DFT results

Within r2SCAN+D3(BJ), SbAsP2 (space group P1) (remark: doubtful: it includes the strain energy of another functional's geometry) is found to have a mixing energy relative to AsP and SbP in the Cmc21 structure of 21.88 meV atom⁻¹.